r2SCAN run on Mg2NdSi2 in P4/mmm (remark: doubtful: the average over energy may be far from the value at the Fermi level itself, and can even change the other way) finished: DOS near EF (about ±0.4 eV) = 0.820 states/eV per atom
PBEsol run on Ni12AlAs3 in P4/mmm, Co-for-Ni substitution (site 3 of 5), 8.33% Co doping finished: DOS near EF (about ±0.4 eV) = 0.791 states/eV per atom, spin polarisation in the vicinity of the Fermi level = -3.61 %, total magnetic moment per cell = 0.622 Bohr magnetons, largest local magnetic moment (spin contribution) = 0.403 Bohr magnetons
MGGAC run on Ca2GaAl2 in C2/m, neutral antisite Ga on the Al sublattice (9-fold site), 30 atoms/cell finished: DOS near EF (about ±0.4 eV) = 0.373 states/eV per atom
HISS run on body-centered cubic vanadium metal, substitutional Co, 3.12% Co doping finished: DOS near EF (about ±0.4 eV) = 1.053 states/eV per atom
r2SCAN run on Hf3FePt12 in P4/mmm, Ta-for-Hf substitution (site 1 of 2), sublattice concentration 1/6 finished: DOS near EF (about ±0.4 eV) = 0.362 states/eV per atom, spin polarisation in the vicinity of the Fermi level = -35.17 %, total magnetic moment per cell = 10.03 Bohr magnetons, largest local magnetic moment (spin contribution) = 3.705 Bohr magnetons
HSE12s run on Ti8Si2C3N3 in P-3m1, Zr-for-Ti substitution (next to 6 N), 12.5% Zr doping finished: DOS near EF (about ±0.4 eV) = 0.244 states/eV per atom
r2SCAN-L run on Hf5TiTe6 in P-62m finished: DOS near EF (about ±0.4 eV) = 0.284 states/eV per atom
HSE06 run on Hf2Rh in Fd-3m, Zr substituting for Hf (6-fold site), 1 in 16 finished: DOS near EF (about ±0.4 eV) = 0.633 states/eV per atom
TM run on Sr2MgAg in Fm-3m finished: DOS near EF (about ±0.4 eV) = 0.838 states/eV per atom
HSE06 run on Ti3PtC2 in P6_3/mmc, neutral Ti monovacancy (3-fold site), 48 atoms/cell finished: DOS near EF (about ±0.4 eV) = 0.390 states/eV per atom
AM05 run on CrPd2Au in P4/mmm, Pt-for-Au substitution, sublattice concentration 1/8 finished: DOS near EF (about ±0.4 eV) = 1.040 states/eV per atom, spin polarisation in the vicinity of the Fermi level = 66.60 %, total magnetic moment per cell = 25.68 Bohr magnetons, largest local magnetic moment (spin contribution) = 3.172 Bohr magnetons
TM run on Rh7Ga in Fm-3m, Cd substituting for Ga, 1 in 4 finished: DOS near EF (about ±0.4 eV) = 1.063 states/eV per atom